{"compound": "monoclinic BiV5O10", "space_group": "C2/m", "method": "r2SCAN+U", "N_V (300 K) [cm⁻³]": 1.8e+20, "VB1–VB2 splitting in the spin channel of the VBM [eV]": 0.00, "absolute energy difference between the majority- and minority-spin VBMs [eV]": 0.22}
{"compound": "CsErVBr6", "space_group": "P312", "method": "r2SCAN+U+rVV10", "N_V (300 K) [cm⁻³]": 1.2e+21, "VB1–VB2 splitting in the spin channel of the VBM [eV]": 0.00, "absolute energy difference between the majority- and minority-spin VBMs [eV]": 1.62}
{"compound": "rhombohedral MgMnF6", "space_group": "R-3", "method": "r2SCAN+U", "N_V (300 K) [cm⁻³]": 4.4e+20, "VB1–VB2 splitting in the spin channel of the VBM [eV]": 0.09, "absolute energy difference between the majority- and minority-spin VBMs [eV]": 0.46}
{"compound": "monoclinic ZnVAs2O7", "space_group": "P2_1/c", "method": "r2SCAN+U", "N_V (300 K) [cm⁻³]": 6.2e+20, "VB1–VB2 splitting in the spin channel of the VBM [eV]": 0.00, "absolute energy difference between the majority- and minority-spin VBMs [eV]": 0.63}
{"compound": "monoclinic K2ScNpSe4", "space_group": "P2/m", "method": "r2SCAN+rVV10", "N_V (300 K) [cm⁻³]": 3.6e+19, "VB1–VB2 splitting in the spin channel of the VBM [eV]": 0.21, "absolute energy difference between the majority- and minority-spin VBMs [eV]": 1.60}
{"compound": "K3Np2PuSe6", "space_group": "C2/m", "method": "r2SCAN+rVV10", "N_V (300 K) [cm⁻³]": 2.9e+20, "VB1–VB2 splitting in the spin channel of the VBM [eV]": 0.04, "absolute energy difference between the majority- and minority-spin VBMs [eV]": 1.59}
{"compound": "Na4SbO5", "space_group": "I4", "method": "r2SCAN", "N_V (300 K) [cm⁻³]": 2e+20, "VB1–VB2 splitting in the spin channel of the VBM [eV]": 0.00, "absolute energy difference between the majority- and minority-spin VBMs [eV]": 0.19}
{"compound": "orthorhombic BaV6O11", "space_group": "Cmcm", "method": "r2SCAN+U", "N_V (300 K) [cm⁻³]": 1.5e+20, "VB1–VB2 splitting in the spin channel of the VBM [eV]": 0.00, "absolute energy difference between the majority- and minority-spin VBMs [eV]": 2.27}
{"compound": "rhombohedral Li4ScPu3Se8", "space_group": "R-3m", "method": "r2SCAN", "N_V (300 K) [cm⁻³]": 2e+21, "VB1–VB2 splitting in the spin channel of the VBM [eV]": 0.00, "absolute energy difference between the majority- and minority-spin VBMs [eV]": 1.12}
{"compound": "rhombohedral Ba3Gd(BO3)3", "space_group": "R-3", "method": "r2SCAN", "N_V (300 K) [cm⁻³]": 7.6e+20, "VB1–VB2 splitting in the spin channel of the VBM [eV]": 0.00, "absolute energy difference between the majority- and minority-spin VBMs [eV]": 0.06}
{"compound": "Rb3Gd(PO4)2", "space_group": "P-3m1", "method": "r2SCAN", "N_V (300 K) [cm⁻³]": 4.1e+20, "VB1–VB2 splitting in the spin channel of the VBM [eV]": 0.00, "absolute energy difference between the majority- and minority-spin VBMs [eV]": 0.04}
{"compound": "BaNiMo2O8", "space_group": "R-3", "method": "r2SCAN+U", "N_V (300 K) [cm⁻³]": 3.9e+20, "VB1–VB2 splitting in the spin channel of the VBM [eV]": 0.01, "absolute energy difference between the majority- and minority-spin VBMs [eV]": 0.33}
{"compound": "orthorhombic Na3Sr2EuSb2As", "space_group": "Amm2", "method": "r2SCAN+rVV10", "N_V (300 K) [cm⁻³]": 3.4e+20, "VB1–VB2 splitting in the spin channel of the VBM [eV]": 0.00, "absolute energy difference between the majority- and minority-spin VBMs [eV]": 1.01}
{"compound": "trigonal Li2Tl3MoF9", "space_group": "P-3m1", "method": "r2SCAN+U", "N_V (300 K) [cm⁻³]": 6.1e+20, "VB1–VB2 splitting in the spin channel of the VBM [eV]": 0.00, "absolute energy difference between the majority- and minority-spin VBMs [eV]": 0.52}
{"compound": "triclinic Mn3Cr3W2O16", "space_group": "P1", "method": "r2SCAN+U", "N_V (300 K) [cm⁻³]": 8e+19, "VB1–VB2 splitting in the spin channel of the VBM [eV]": 0.36, "absolute energy difference between the majority- and minority-spin VBMs [eV]": 1.64}
{"compound": "triclinic KEu(SO4)2", "space_group": "P-1", "method": "r2SCAN", "N_V (300 K) [cm⁻³]": 9.7e+20, "VB1–VB2 splitting in the spin channel of the VBM [eV]": 0.01, "absolute energy difference between the majority- and minority-spin VBMs [eV]": 0.05}
{"compound": "trigonal NaPbMoF6", "space_group": "P-31c", "method": "r2SCAN+U", "N_V (300 K) [cm⁻³]": 1.3e+20, "VB1–VB2 splitting in the spin channel of the VBM [eV]": 0.05, "absolute energy difference between the majority- and minority-spin VBMs [eV]": 1.76}
{"compound": "triclinic C10H14Cd2Cl4CuN4O8", "space_group": "P-1", "method": "r2SCAN+rVV10", "N_V (300 K) [cm⁻³]": 8.4e+20, "VB1–VB2 splitting in the spin channel of the VBM [eV]": 0.95, "absolute energy difference between the majority- and minority-spin VBMs [eV]": 0.38}
{"compound": "triclinic Cu3Fe4V6O24", "space_group": "P1", "method": "r2SCAN+U", "N_V (300 K) [cm⁻³]": 8.2e+20, "VB1–VB2 splitting in the spin channel of the VBM [eV]": 0.09, "absolute energy difference between the majority- and minority-spin VBMs [eV]": 0.00}
{"compound": "rhombohedral CoGaCr2O6", "space_group": "R3", "method": "r2SCAN+U", "N_V (300 K) [cm⁻³]": 9e+20, "VB1–VB2 splitting in the spin channel of the VBM [eV]": 0.03, "absolute energy difference between the majority- and minority-spin VBMs [eV]": 0.90}
{"compound": "monoclinic Na9GdSi4S12", "space_group": "C2", "method": "r2SCAN", "N_V (300 K) [cm⁻³]": 3e+20, "VB1–VB2 splitting in the spin channel of the VBM [eV]": 0.16, "absolute energy difference between the majority- and minority-spin VBMs [eV]": 0.01}
{"compound": "monoclinic Rb5GdCr4O16", "space_group": "P2/m", "method": "r2SCAN", "N_V (300 K) [cm⁻³]": 6.8e+20, "VB1–VB2 splitting in the spin channel of the VBM [eV]": 0.04, "absolute energy difference between the majority- and minority-spin VBMs [eV]": 0.00}
{"compound": "Ni15O28", "space_group": "P-1", "method": "r2SCAN+U", "N_V (300 K) [cm⁻³]": 1.9e+20, "VB1–VB2 splitting in the spin channel of the VBM [eV]": 0.02, "absolute energy difference between the majority- and minority-spin VBMs [eV]": 0.56}
{"compound": "triclinic Na2CoU2(C2O4)6·4H2O", "space_group": "P-1", "method": "r2SCAN+U", "N_V (300 K) [cm⁻³]": 4.8e+20, "VB1–VB2 splitting in the spin channel of the VBM [eV]": 0.01, "absolute energy difference between the majority- and minority-spin VBMs [eV]": 0.73}
{"compound": "monoclinic PuOF2", "space_group": "C2/c", "method": "r2SCAN", "N_V (300 K) [cm⁻³]": 9.7e+19, "VB1–VB2 splitting in the spin channel of the VBM [eV]": 0.15, "absolute energy difference between the majority- and minority-spin VBMs [eV]": 1.54}
{"compound": "monoclinic Sr2CrSnO6", "space_group": "C2/m", "method": "r2SCAN+U", "N_V (300 K) [cm⁻³]": 5.9e+19, "VB1–VB2 splitting in the spin channel of the VBM [eV]": 0.15, "absolute energy difference between the majority- and minority-spin VBMs [eV]": 0.60}
{"compound": "monoclinic Li3Ni3O3F5", "space_group": "Cm", "method": "r2SCAN+U", "N_V (300 K) [cm⁻³]": 7.7e+19, "VB1–VB2 splitting in the spin channel of the VBM [eV]": 0.78, "absolute energy difference between the majority- and minority-spin VBMs [eV]": 0.78}
{"compound": "Tl2US2F2", "space_group": "C2/m", "method": "r2SCAN+rVV10", "N_V (300 K) [cm⁻³]": 2.4e+19, "VB1–VB2 splitting in the spin channel of the VBM [eV]": 0.35, "absolute energy difference between the majority- and minority-spin VBMs [eV]": 1.45}
{"compound": "monoclinic Na2UO3", "space_group": "C2/m", "method": "r2SCAN+U", "N_V (300 K) [cm⁻³]": 1.3e+21, "VB1–VB2 splitting in the spin channel of the VBM [eV]": 0.02, "absolute energy difference between the majority- and minority-spin VBMs [eV]": 2.79}
{"compound": "rhombohedral UH2Cl2", "space_group": "R-3m", "method": "r2SCAN+rVV10", "N_V (300 K) [cm⁻³]": 1.8e+20, "VB1–VB2 splitting in the spin channel of the VBM [eV]": 0.07, "absolute energy difference between the majority- and minority-spin VBMs [eV]": 1.50}
{"compound": "triclinic Mn15O28", "space_group": "P-1", "method": "r2SCAN+U", "N_V (300 K) [cm⁻³]": 4e+20, "VB1–VB2 splitting in the spin channel of the VBM [eV]": 0.03, "absolute energy difference between the majority- and minority-spin VBMs [eV]": 1.56}
{"compound": "Tl3GdI6", "space_group": "C2", "method": "r2SCAN+rVV10", "N_V (300 K) [cm⁻³]": 8.2e+18, "VB1–VB2 splitting in the spin channel of the VBM [eV]": 0.33, "absolute energy difference between the majority- and minority-spin VBMs [eV]": 0.05}